Task: estimate the r2SCAN+rVV10 result for adsorption of SiCl₄ on fluorinated wurtzite ZnO(0001) carrying 5.6 bridging F per square nanometre (molecularly adsorbed at 0.92 per nm²) (remark: the slab has an unscreened polarization field; at best metastable, as a reacted form is lower in r2SCAN+rVV10; a bond of the surface opens).
Answer: shortest bond from adsorbate Cl to surface Zn 2.44 Å, shortest bond from adsorbate Si to surface F 1.63 Å and largest change in Si-Cl bond length on adsorption 0.240 Å